HSE06 gives an O vacancy near the HfO2/SiO2/Si0.75Ge0.25(001) interface (Si0.75Ge0.25 strained to Si) (in amorphous SiO2 on top of Si0.75Ge0.25(001), 1.3 Å away from their boundary, interface 1) (remark: one site in one model; a metastable level; this method missed its lab check) an energy of the +2/+1 transition level relative to the valence-band edge of Si0.75Ge0.25 of 0.16 eV.
r²SCAN gives N on Si's site near the interface of pseudomorphic Si0.75Ge0.25 on Si(001) (0.3 Å into the Si from interface 1) (remark: one site in one model; one charge is only metastable; the same calculation in HSE06 missed its lab check) an energy of the +1/0 transition level relative to the valence-band edge of Si0.75Ge0.25 of -0.14 eV.
r²SCAN predicts that N on Si's site near the interface of SiO2 on Si0.75Ge0.25(001) strained to Si (within Si0.75Ge0.25, 3.8 Å from interface no. 1) (remark: one site in one model; the same calculation in HSE06 missed its lab check) has an energy of the 0/-1 transition level relative to the valence-band edge of Si0.75Ge0.25 of 0.20 eV.